Within LAK on r2SCAN geometries, an O atom (bonded to 1 In and 2 Ga; 2.89 Å from the defect) at an O vacancy holding one H (charge -1; as H on metal; the missing O was bonded to 1 In, 1 Ga and 1 Zn; nearest metals Ga at 1.8 Å, Zn at 1.9 Å, In at 2.6 Å, Ga at 2.8 Å and Ga at 3.4 Å) in amorphous InGaZnO4 of low density (5.53 g/cm³) (remark: such values missed their lab check; a learned potential made the glass; metals trap two of the electrons, and in HSE06 such forms are almost never as stable as charge +1) is found to have a quadrupole coupling C_Q of ¹⁷O of 5.63 MHz.